First-principles data

α-cristobalite SiO2(101) with a surface fluorine density of 4.9 nm⁻², etch step (*O)3SiF + H(g) → (*O)2SiF• + *OH (H• breaking the Si-O back bond, from the O side), 1.63 nm² cell by r2SCAN+rVV10 → O-H distance at the transition state (a bond that the reaction forms) 1.22 Å, Si-O distance at the transition state (a bond that the reaction breaks) 1.98 Å, lower bound on the transition state's imaginary frequency 922 cm-1